Simulation summary

According to PBE0-D3(BJ)//ωB97X-D3(BJ), the gas-phase ion-pair formation e⁻ + AlH(NEtMe) → Al(NEtMe)⁺ + H⁻ + e⁻ (remark: not checked against measurements) has a minimum energy thermochemically required for the reaction at 0 K of 8.81 eV.
According to ωB97M-V//ωB97X-D3(BJ), dissociative electron attachment to gas-phase SF₄Br yielding SF₃Br⁻ + F (remark: not checked against measurements; a species has a lower, rearranged form; the neutral has a lower form) has a minimum energy thermochemically required for the reaction at 0 K of -1.03 eV.